GFN1-xTB (tight binding) gives TiMoS2Se2 (space group P3m1) (+3% biaxial strain in the (0001) plane) (remark: doubtful: it relaxed to a cell whose proportions differ from the given one's by over 8%) a strain energy per atom of 15.69 meV atom⁻¹ and an average in-plane stress (tensile positive) of 4.151 GPa.